At the HSE level, rhombohedral NiBaCl₆ [R3̄m] (4 GPa) shows a calculated band gap of 0.81 eV.

At the r²SCAN level, monoclinic Ga₈Ni₃CoY₄ [Cm] shows a density of 6.945 g/cm³, a lattice constant a of 8.079 Å, a lattice constant b of 13.32 Å, a lattice constant c of 5.493 Å, a β of the conventional cell of 111.7 ° and a mean distance from the Y site to its first shell of neighbours of 3.159 Å.

According to GGA-PBEsol, Pd3NiAu2 [P4/mmm] (on the lattice of Pd3NiCu2) has a bulk modulus of 325 GPa.

At the HSE level, monoclinic Zn₆Cu₂Mg [C2/m] (at the lattice parameters of MgAu₂Zn₆) shows a density of states within about 0.2 eV of the Fermi level of 0.263 states/eV per atom.

According to rMS-RPBEl, trigonal AgNiCo₈ [P3m1] has a net magnetic moment of 1.46 μB per atom.

At the HSE level, hexagonal CrNa₆S₄ [P6₃mc] shows a calculated band gap of 1.63 eV.

According to BEEF-vdW, tetragonal AlVCo [I4mm] has a volume of 12.5 Å³ per atom.

At the MS2 level, tetragonal Ga₂CuMn [P4/mmm] shows a volume of 13.1 Å³ per atom.

At the GGA-PBEsol level, monoclinic BiNb₂S₆ [C2/m] shows a formation energy of -0.70 eV per atom.

At the LDA level, tetragonal NpPSe [P4/nmm] shows a volume of 19.2 Å³ per atom.

At the r²SCAN level, orthorhombic Bi₂InAlSc₈N₄ [Imm2] (+3% equibiaxial strain in (001)) shows a volume of 17.9 Å³ per atom.

At the r2SCAN+rVV10 level, monoclinic C₄H₉PO₄Te [Pc] (remark: doubtful) shows a mean electron effective mass of 2.09 electron masses.

At the r²SCAN level, orthorhombic Ti₂MgO₄ [Cmcm] (-1.5% equibiaxial strain in (001)) shows a longest distance from Mg to its first shell of neighbours of 2.172 Å and a strain normal to the (001) plane of 1.047 %.

At the MACE-MPA-0 (machine-learned potential) level, monoclinic Cu₃AgPd [C2/c] shows a shear modulus (Hill average) of 39.17 GPa, a Young's modulus (Hill average) of 106.4 GPa, a Poisson's ratio (Hill average) of 0.358, a longitudinal speed of sound in a polycrystal of 4.287 km/s, a transverse speed of sound in a polycrystal of 2.016 km/s and an elastic Debye temperature of 280.6 K.

According to GGA-PBEsol, tetragonal Ta₂CaK₂O₇ [I4/mmm] has an elastic Debye temperature of 441.5 K.

According to PET-OMAD-S (machine-learned potential), monoclinic Zn₃Au₂Sc₂ [C2/m] (+2.4% equibiaxial strain in (100)) has an energy relative to the unstrained cell of 8.332 meV/atom and a mean in-plane stress, positive in tension of 3.133 GPa.

According to G0W0+BSE, tetragonal SnIn₂F₄ [I4/mmm] has a median energy of the optical transitions of 3.967 eV.

At the GGA-PBEsol level, tetragonal InZn₂Sc₃ [P4/mmm] shows a lowest optical phonon at the zone centre (negative if imaginary) of 87.69 cm⁻¹.

According to HSE, monoclinic SnHf₂Mg₂O₈ [C2/m] has a density of 6.627 g/cm³, a mean distance to the nearest neighbour of 2.035 Å, a lattice constant a of 9.982 Å, a lattice constant b of 6.197 Å, a lattice constant c of 5.361 Å and a β of the conventional cell of 99.70 °.

At the GGA-PBEsol level, tetragonal Pd₅Pt₂Co [I4/mmm] (antiferromagnetic order between adjacent (110) planes) shows a net magnetic moment of 0.00 μB per atom.

At the r²SCAN level, tetragonal Ga₄Si₂TeSe [I4̄] (2 GPa) shows a volume of 23.7 Å³ per atom.

At the r²SCAN level, trigonal Zn₂MgPbTe₄ [P3m1] shows a reflectance at 589 nm of 26.33 %, a refractive index at 589 nm of 3.019, an extinction coefficient at 589 nm of 0.489, a refractive index at 193 nm of 1.509 and an extinction coefficient at 193 nm of 2.178.

According to optPBE-vdW, Ba2CuP2 [Cmc21] (+4.5% shear strain between [100] and [001]) has a density of states within about 0.2 eV of the Fermi level of 0.619 states/eV per atom.

At the GGA-PBEsol level, tetragonal Cu₅PdP [P4/mmm] shows a reflectance at 589 nm of 66.45 %, a refractive index at 589 nm of 1.874, an extinction coefficient at 589 nm of 3.753, a refractive index at 193 nm of 1.341 and an extinction coefficient at 193 nm of 1.687.